Calculated properties

Calculations on the initial uptake of tricarbonyl(2,3-dimethylbutadiene)ruthenium after the inhibitor aniline (100 Pa; a full layer wherever it stays) on uncovered Ru(0001) vs. NH2/NH-terminated amorphous Si3N4 (4.3 and 4.3 per nm² respectively) (precursor at 10 Pa) with transition-state theory on rev-vdW-DF2//r2SCAN+rVV10 (no better than guessing on published processes) (remark: this method missed its lab check on sticking probabilities; first steps on ideal surfaces, not a film's selectivity; one patch of a glass that a learned potential made; the slab has a lower form; this approach missed its lab check on selectivity; uptake on Ru(0001) may be too high) yield a log10 of the uptake rate on Ru(0001) over that on Si3N4 (150 °C) of 17.5, a log10 of the uptake rate on Ru(0001) over that on Si3N4 (250 °C) of 15.0 and a log10 of the uptake rate on Ru(0001) over that on Si3N4 (350 °C) of 13.3.
Calculations on the reaction N-H* + HfCp(NMe2)3 → N-Hf(C5H5)(NMe2)2* + HNMe2 (HfCp(NMe2)3 = (cyclopentadienyl)tris(dimethylamido)hafnium) at a full inhibitor layer of methanesulfonic acid (bound by MeSO3H + NH2* → CH3SO3* + NH3; 3.4 per nm²), less one molecule per cell, on amorphous Si3N4 film surface with NH2 and NH site densities of 4.3 and 4.3 nm⁻², respectively (1.16 nm² cell, gas at 10 Pa) with transition-state theory on rev-vdW-DF2//r2SCAN+rVV10 (remark: not checked against measurements; a spectator ligand has slipped on or left its metal; its edge-sharing tetrahedra may be unusually reactive; no saddle was found; one patch of a glass that a learned potential made; the products lie above the transition state; the slab has a lower form; with estimated vibrations) yield a log10 of the net rate per site in s⁻¹, ignoring competing reactions (150 °C) of -20.7, a log10 of the net rate per site in s⁻¹, ignoring competing reactions (250 °C) of -17.5 and a log10 of the net rate per site in s⁻¹, ignoring competing reactions (350 °C) of -15.4.
With r2SCAN ΔSCF on r2SCAN+rVV10 geometries, we obtain for a Si atom (bonded to N and 3 C) of intact adsorbed SiMe3(NMe2) on bare RuAl(110) surface (coverage 1.00 per nm²) (remark: not checked against measurements) an initial-state part of the Si 2p3/2 shift (relative to Si bonded to N and 3 C in gaseous SiMe3(NMe2), after adding the adsorbate-free surface's work function) of 1.76 eV.
Calculations on the reaction AlH2(Cp)* → AlH2* + (Cp)* on Al/Co-terminated CoAl(110) with RPBE//rev-vdW-DF2 (remark: the program warned about an electronic state) yield an activation barrier from the adsorbed reactant of 0.48 eV and an energy of the transition state relative to the gas-phase reactant of -1.82 eV.
Calculations on the reaction Ru(tmm)(CO)3 → Ru(tmm)(CO)2* + CO (Ru(tmm)(CO)3 = tricarbonyl(trimethylenemethane)ruthenium) at a full inhibitor layer of benzotriazole (bound by benzotriazole + OH* → C6H4N3* + H2O; 2.1 per nm²), less one molecule per cell, on a-SiO2 with an OH site density of 4.1 sites/nm² (1.45 nm² cell) with optB88-vdW//r2SCAN+rVV10 (remark: not checked against measurements; one patch of a glass that a learned potential made; the reference layer relaxed to a lower form; the slab has a lower form) yield a reaction energy (from the separated reactants to the adsorbed products) of 0.56 eV and a reaction energy (from the separated reactants to the separated products) of 0.93 eV.
Calculations on P in an interstitial position in zinc-blende GeSi with DD-RSH-CAM (remark: a lower state may be missing; this method missed its lab check) yield a highest stable charge of 1 e and a lowest stable charge of -1 e.
With DFT-HSE06, we obtain for a Ge dangling bond (backed by two Si and one Ge) near the interface of SiO2 on relaxed Si0.25Ge0.75(001) (1.4 Å into the Si0.25Ge0.75 from interface 1, total charge +1, reaction: Ge-H + H in a bond of the channel → bare Ge + H2) (remark: one path at one site in one model; this method missed its lab check) a reverse barrier of 0.88 eV.
With harmonic transition-state theory on optB88-vdW//rev-vdW-DF2, we obtain for the ZnO(a) → Zn(a) + O(a) dissociation step on the Ru(0001) facet (remark: the same calculation in rev-vdW-DF2 missed its lab check on barriers; no saddle, as the path falls straight to the products; a reactant or product has no intact minimum) a log10 of the backward rate constant in s⁻¹ (300 °C, per site at unit coverages) of 8.0.
Calculations on the N–vacancy complex (N_O–V_O) in rutile SnO2 (space group P4_2/mnm, #136) (in the lowest form on its migration path) with DFT-HSE06 (remark: a rival form or path lies close; not checked against measurements) yield a lowest principal value of the elastic dipole (positive if it expands the crystal) (charge +1, Fermi level at the valence band top) of -2.2 eV, a middle principal value of the elastic dipole (positive if it expands the crystal) (charge +1, Fermi level at the valence band top) of 6.8 eV and a highest principal value of the elastic dipole (positive if it expands the crystal) (charge +1, Fermi level at the valence band top) of 9.2 eV.
With PBEsol ΔSCF on r2SCAN geometries, we obtain for the F–S complex (F_O–S_O) in beta-Ga2O3 (charge +1, on the O site with 3 Ga at 1.84 to 1.94 Å, atom: F with 3 Ga at 1.95 to 2.22 Å, part of the defect) (remark: such values missed their lab check, which had only other elements) a core-level F 1s binding-energy shift (relative to F on O's site at charge +1) of -0.10 eV.
Calculations on the Σ3 [1-10](111) symmetric tilt grain boundary in NiAl of CsCl type, doped with N on an interstitial site (most stable interstitial site, one solute atom per 0.57 nm²) with DFT-r2SCAN (remark: not checked against measurements) yield a segregation energy from an interstitial site in bulk NiAl (negative if bound) of -1.22 eV.
With r2SCAN+rVV10, we obtain for a free-standing α-Al2O3(11-20) thin film (corundum, R-3c, 2 cation layers) (indexed on a 4.8 × 4.8 × 13.0 Å cell, bare) (remark: not checked against measurements; it may have no barrier to the lower form; only metastable) a spacing between cation layers 1 and 2 (counted from the surface, mean of both faces) of 2.313 Å.